First-principles data

Formula & Space group & Functional & Formation energy from the elements [eV per atom] \\
\hline
monoclinic GaAl$_{3}$AsPSb$_{2}$ & Cm & DFT (r2SCAN) & -0.4 \\